gaseous B(vinyl)2, name: divinylboron | ωB97X-D3(BJ) | B-C distance (center to ligand): 1.465 Å | C-B-C angle: 180 degrees
product complex of the gas-phase ligand exchange Pt(CH3)2(cod) + BH3 → PtH(CH3)(cod) + BH2CH3, singlet; cod: 1,5-cyclooctadiene | ωB97X-D3(BJ) | B-C distance (bond that the reaction forms): 1.61 Å | B-C Mayer bond order (bond that the reaction forms): 1.14
gaseous BMe2(NEt2), name: (diethylamino)dimethylborane | ωB97X-D3(BJ) | B-C distance (center to ligand): 1.591 Å | B-N distance: 1.407 Å | C-B-C angle: 118 degrees | C-B-N angle: 121 degrees
gaseous BMe3(NCMe), NCMe: acetonitrile | PBE0-D3(BJ) | B-C distance (centre to ligand): 1.619 Å | B-N distance (centre to ligand): 1.594 Å | intrinsic atomic orbital charge on the central B: 0.18 e | Bader charge on the central B: 1.96 e
gaseous B(CF3)Cl2⁻, doublet, anion of: dichloro(trifluoromethyl)borane | ωB97X-D3(BJ) | B-C distance: 1.607 Å | B-Cl distance (center to ligand): 1.834 Å | C-B-Cl angle: 113 degrees | Cl-B-Cl angle: 114 degrees
gaseous BMe(NEtMe)⁺, singlet, cation of: (ethylmethylamido)(methyl)boron | ωB97X-D3(BJ) | B-C distance (center to ligand): 1.504 Å | B-N distance: 1.320 Å | C-B-N angle: 177 degrees
gaseous B(vinyl)Cl2, name: dichloro(vinyl)borane | ωB97X-D3(BJ) | B-C distance (center to ligand): 1.543 Å | B-Cl distance (center to ligand): 1.752 Å | smallest C-B-Cl angle: 120 degrees | largest C-B-Cl angle: 122 degrees | Cl-B-Cl angle: 118 degrees
gaseous B(CF3)Cl2⁺, doublet, cation of: dichloro(trifluoromethyl)borane | ωB97X-D3(BJ) | B-C distance: 2.134 Å | B-Cl distance (center to ligand): 1.651 Å | smallest C-B-Cl angle: 106 degrees | largest C-B-Cl angle: 107 degrees | Cl-B-Cl angle: 147 degrees
gaseous BMeCl⁻, singlet, anion of: chloro(methyl)boron | ωB97X-D3(BJ) | B-C distance: 1.606 Å | B-Cl distance: 1.921 Å | C-B-Cl angle: 103 degrees
TS of the protolysis B(CH3)3(g) + HCOOH(g) → B(CH3)2(OCHO)(g) + CH4(g), reaction path with 2S+1 = 1 | ωB97X-D3(BJ) | B-C distance (breaking bond): 1.82 Å | B-C Mayer bond order (breaking bond): 0.73 | H-O distance (breaking bond): 1.27 Å | H-O Mayer bond order (breaking bond): 0.41 | B-O distance (forming bond): 1.58 Å | B-O Mayer bond order (forming bond): 0.82
the product complex of the gas-phase ligand exchange Pt(CH3)2(CO)2 + BH3 → PtH(CH3)(CO)2 + BH2CH3, singlet | ωB97X-D3(BJ) | B-C distance (bond that the reaction forms): 1.60 Å | B-C Mayer bond order (bond that the reaction forms): 1.15
gaseous B(CF3), name: (trifluoromethyl)boron | ωB97X-D3(BJ) | B-C distance: 1.655 Å
gaseous BMe2(StBu), name: (tert-butanethiolato)dimethylborane | ωB97X-D3(BJ) | B-C distance (center to ligand): 1.581 Å | B-S distance: 1.787 Å | C-B-C angle: 119 degrees | smallest C-B-S angle: 113 degrees | largest C-B-S angle: 128 degrees
gaseous BMeI, name: iodo(methyl)boron | ωB97X-D3(BJ) | B-C distance: 1.549 Å | B-I distance: 2.099 Å | C-B-I angle: 126 degrees
gaseous BMe(OiPr), name: isopropoxo(methyl)boron | ωB97X-D3(BJ) | B-C distance (center to ligand): 1.570 Å | B-O distance: 1.335 Å | C-B-O angle: 124 degrees
intermediate minimum on the potential energy surface for the gas-phase ligand exchange B(CH3)3 + BH3 → BH(CH3)2 + BH2CH3, 2S+1 = 1, both reactant-side and product-side bonds present | ωB97X-D3(BJ) | B-C distance (bond that the reaction forms): 1.72 Å | B-C Mayer bond order (bond that the reaction forms): 0.65
gaseous BMe2(OAc)⁻, doublet, anion of: (acetato)dimethylborane | ωB97X-D3(BJ) (remark: the ion is at best metastable) | B-C distance (center to ligand): 1.623 Å | B-O distance (center to ligand): 1.546 Å | C-B-C angle: 115 degrees | C-B-O angle: 113 degrees | O-B-O angle: 87 degrees
gaseous BMe2(SiH3) | PBE0-D3(BJ) | B-C distance (centre to ligand): 1.560 Å | B-Si distance (centre to ligand): 2.031 Å | intrinsic atomic orbital charge on the central B: 0.15 e | Bader charge on the central B: 0.83 e
gaseous BMe(OMe)⁺, singlet, cation of: methoxo(methyl)boron | ωB97X-D3(BJ) | B-C distance (center to ligand): 1.508 Å | B-O distance: 1.222 Å | C-B-O angle: 180 degrees
gaseous BMe2⁺, singlet, cation of: dimethylboron | ωB97X-D3(BJ) | B-C distance (center to ligand): 1.479 Å | C-B-C angle: 180 degrees
gas-phase B(CH3)3 + AlH3 ligand-exchange product complex before dissociation into BH(CH3)2 and AlH2(CH3), 2S+1 = 1 | ωB97X-D3(BJ) | B-C distance (bond that the reaction breaks): 3.52 Å | B-C Mayer bond order (bond that the reaction breaks): 0.00 | Al-H distance (bond that the reaction breaks): 1.73 Å | Al-H Mayer bond order (bond that the reaction breaks): 0.46 | B-H distance (bond that the reaction forms): 1.32 Å | B-H Mayer bond order (bond that the reaction forms): 0.48
gaseous BMe(NH2)⁺, singlet, cation of: amido(methyl)boron | ωB97X-D3(BJ) | B-C distance: 1.493 Å | B-N distance: 1.327 Å | C-B-N angle: 179 degrees
gaseous BMe2⁻, singlet, anion of: dimethylboron | ωB97X-D3(BJ) | B-C distance (center to ligand): 1.600 Å | C-B-C angle: 109 degrees
gaseous [BMe2I]2 | PBE0-D3(BJ) | B-C distance (centre to ligand): 1.569 Å | shortest B-I distance (centre to ligand): 2.387 Å | longest B-I distance (centre to ligand): 2.390 Å | intrinsic atomic orbital charge on the central B: 0.10 e | Bader charge on the central B: 1.64 e | distance between the two central atoms: 3.173 Å
transition state for the gas-phase ligand-exchange reaction SiH(CH3)3 + BH3 → SiH2(CH3)2 + BH2CH3, reaction path with 2S+1 = 1 | ωB97X-D3(BJ) | B-C distance (forming bond): 1.90 Å | B-C Mayer bond order (forming bond): 0.48
gaseous BMe(AsH3)⁺, doublet, cation of: (arsine)(methyl)boron | ωB97X-D3(BJ) | B-C distance: 1.515 Å | B-As distance: 2.045 Å | As-B-C angle: 131 degrees
gaseous BMe(NH3)⁺, doublet, cation of: ammine(methyl)boron | ωB97X-D3(BJ) | B-C distance: 1.522 Å | B-N distance: 1.561 Å | C-B-N angle: 123 degrees
gaseous BMe2(SiMe3) | PBE0-D3(BJ) | B-C distance (centre to ligand): 1.563 Å | B-Si distance (centre to ligand): 2.033 Å | intrinsic atomic orbital charge on the central B: 0.12 e | Bader charge on the central B: 0.78 e
gaseous BMe2(OH2), name: aquadimethylboron | ωB97X-D3(BJ) | B-C distance (center to ligand): 1.583 Å | B-O distance: 1.770 Å | C-B-C angle: 123 degrees | C-B-O angle: 104 degrees